Crystal & Symmetry & Theory & Thermal pressure at 300 K (a) [MPa/K] & Thermal pressure at 300 K (b) [MPa/K] & Thermal pressure at 300 K (c) [MPa/K] \\
\hline
FeCo₃ & P4/mmm, no. 123 & r2SCAN & 5.0 & 5.0 & 4.7 \\
ordered BeTe₀.₅Se₀.₅ & I4̄2d, no. 122 & r2SCAN & 1.6 & 1.6 & 1.7 \\
MnP-type zirconium monotelluride & - & r2SCAN & 2.7 & 2.7 & 2.6 \\
La₂SnO₂S₃ & Pnma, no. 62 & r2SCAN & 2.6 & 2.8 & 2.5 \\
inverse spinel zinc orthostannate & Imma, no. 74 & r2SCAN & 3.2 & 3.6 & 3.5 \\
LaRh3B2 & P6/mmm & r2SCAN & 5.8 & 5.8 & 7.4 \\
chalcopyrite silver gallium selenide & - & r2SCAN & 1.4 & 1.4 & 0.92 \\
Ta4AlC3 & P63/mmc & r2SCAN & 4.1 & 4.1 & 4.0 \\
SnO₂ (tin dioxide) & Pbcn, no. 60 & r2SCAN & 2.3 & 2.1 & 2.4 \\
AgInS₂ (silver indium sulfide) & R3̄m, no. 166 & r2SCAN & 4.4 & 4.4 & 5.1 \\
barium tetragermanate-type BaSi₄O₉ & P321, no. 150 & r2SCAN & 1.7 & 1.7 & 1.6 \\
ScNiGa₂ & Cmcm, no. 63 & r2SCAN & 4.8 & 4.0 & 4.3 \\